{"compound": "Ti3TaC3", "space_group": "Cmcm, no. 63", "method": "GFN1-xTB (tight binding)", "incompressibility [GPa]": 239}
{"compound": "Hf2InTe4", "space_group": "P2/m, no. 10", "method": "GGA-PBEsol", "incompressibility [GPa]": 28}
{"compound": "NbSI2", "space_group": "C2, no. 5", "method": "PET-OMAD-S+D3(BJ) (machine-learned potential)", "remark": "doubtful: it relaxed to a cell whose proportions differ from the given one's by over 8%", "incompressibility [GPa]": 31}
{"compound": "Ti3Pd5", "space_group": "P4/mmm, no. 123", "method": "GGA-PBEsol", "incompressibility [GPa]": 183}
{"compound": "TaAu6Sb", "space_group": "P4/mmm, no. 123", "method": "HSE12s", "incompressibility [GPa]": 130}
{"compound": "SrGe2Te3", "space_group": "P-3m1, no. 164", "method": "HSE06 hybrid DFT", "incompressibility [GPa]": 45}
{"compound": "Cu2GeSe3", "space_group": "Cm, no. 8", "method": "MACE-MPA-0 (machine-learned potential)", "incompressibility [GPa]": 52}
{"compound": "Ni3Tl2SeS", "space_group": "R3m", "method": "MACE-MPA-0 (machine-learned potential)", "incompressibility [GPa]": 32}
{"compound": "Mg3RuPd2InGa2", "space_group": "Amm2, no. 38", "method": "PET-MAD-S 1.6 (machine-learned potential)", "incompressibility [GPa]": 92}
{"compound": "BaMoSe3", "space_group": "P63/mmc", "method": "PET-OMat-S (machine-learned potential)", "incompressibility [GPa]": 44}
{"compound": "ordered AgCl0.5I0.25Br0.25", "space_group": "Aem2, no. 39", "method": "GFN1-xTB (tight binding)", "incompressibility [GPa]": 39}
{"compound": "W2RuPt", "space_group": "P4/mmm, no. 123", "system": "constrained to the W2RuNi lattice", "method": "GGA-PBEsol", "incompressibility [GPa]": 460}
{"compound": "K2MgCoH6", "space_group": "P-3m1, no. 164", "method": "HSE06 hybrid DFT", "incompressibility [GPa]": 21}
{"compound": "Mg4AlSe5", "space_group": "I4/mmm", "method": "PET-OMAD-S (machine-learned potential)", "incompressibility [GPa]": 61}
{"compound": "WZrSTe3", "space_group": "P3m1, no. 156", "method": "rev-vdW-DF2", "incompressibility [GPa]": 35}
{"compound": "SnPb4CGe4", "space_group": "I-4m2, no. 119", "method": "SevenNet-l3i5 (machine-learned potential)", "incompressibility [GPa]": 50}